orthorhombic CsAgPo (Cmcm)
functional: DFT-PBE
computed electronic band gap: 1.11 eV

HeCoF3 (I41/a)
functional: r2SCAN+U
density ρ: 2.95 g/cc
formation energy with respect to competing phases: 30 meV per atom